[DFT-PBEsol] Ti5Mo2C3N4 in Imm2, orthorhombic, ε_biax = +1.5% in the (100) plane: energy relative to the unstrained cell = 8.287 meV/atom, mean in-plane stress, positive in tension = 8.958 GPa
[DFT-PBE] CaPbSn2O6 in Pmm2: volume = 13.9 Å³ per atom
[DFT-r2SCAN] TaAs in Fm-3m: calculated band gap = 0.00 eV
[DFT-r2SCAN] PbSrRu2O6 in P4mm, tetragonal (remark: doubtful: it includes the strain energy of another functional's geometry): formation energy = -1.56 eV per atom